When Sc4Ni7Si6 (Im-3m) is calculated with PBE, the formation energy from the elements is -0.77 eV/atom.

In experiments on LaAl2 (Fd-3m), the formation enthalpy is -150.7 kJ/mol, or -0.5206 eV/atom. When cubic Laves phase lanthanum dialuminide (Fd-3m, cubic) is calculated with the RPA on formation and cohesion (on PBEsol's orbitals), the RPA formation energy is -0.54 eV/atom.

When KPt3AlO8 (R-3m, rhombohedral) is calculated with r2SCAN, the density is 6.44 g/cm3 and the cohesive energy (E_coh) is 4.72 eV/atom.

We ran r2SCAN+rVV10 on Y4Th3Te12 (C2/m) and found that its average volume per atom is 37.1 Å^3/atom.

We ran r2SCAN+rVV10 on Ta3As2O10F (C2, monoclinic) and found that its average volume per atom is 13.9 Å^3/atom.

We ran r2SCAN+U fit to orders, mean field on LiMnSbO4 (P4/nmm) (transition: Néel) and found that its mean-field Néel temperature T_N from energy mapping is 346 K.

When Cs4BaMnSe4 (I-4, tetragonal) is calculated with PBE, the density is 4.18 g/cm3, the energy above the convex hull of competing phases is 121 meV/atom and the cohesive energy (E_coh) is 3.02 eV/atom.

When YAgS2 (I41md) is calculated with r2SCANh, the formation energy from the elements is -1.59 eV/atom.

We ran PBE on EuNi2Ru2B4 (P42, tetragonal) and found that its density is 8.19 g/cm3, its energy above the convex hull of competing phases is 0 meV/atom, its cohesive energy (E_coh) is 5.96 eV/atom and its total density of states (TDOS) at EF is 0.62 per eV per atom.

We ran DD-r2SCANH with spin-orbit coupling on KTaWO6 (Ima2) and found that its theoretical band gap is 5.68 eV.

We ran r2SCAN on Na3Cu7S7 (P-6m2) and found that its density is 4.20 g/cm3, its energy above the convex hull of competing phases is 21 meV/atom, its cohesive energy (E_coh) is 3.59 eV/atom and its total density of states (TDOS) at EF is 0.66 per eV per atom.

We ran an optimally tuned hybrid (PBE-based) on lutetium niobate (P2/c, monoclinic) and found that its optimally tuned short-range exact-exchange fraction is 23.5 % and its spread of the Wannier function used for tuning is 1.13 Å².